r²SCAN+rVV10 run on OH-terminated SiO2(101) (α-cristobalite, single silanols, 4.9 OH nm⁻²), etch step (*O)3Hf(OH) + HF(g) → (*O)3HfF + H2O(g) (HF replacing OH; Hf in place of the reacting Si atom), simulation box with 1.63 nm² in-plane area (remark: the saddle covers only a later part of the step; so low a frequency is only rough) finished: lower bound for the imaginary wavenumber at the transition state = 85 cm⁻¹